DFT results

| compound | case | theory | remark | stable charge with the Fermi level at the VBM of amorphous HfO2 [e] | stable charge with the Fermi level at the CBM of amorphous HfO2 [e] |
|---|---|---|---|---|---|
| interstitial-type H defect near the boundary of non-crystalline HfO2 on non-crystalline Al2O3 | z = 4.6 Å into a-Al2O3 (z = 0 at interface 2), nearest bonded atoms 1 O at q = +1 and 2 Al at q = -1 | TASK | one site in one model; shallow levels aren't counted | 1 | -1 |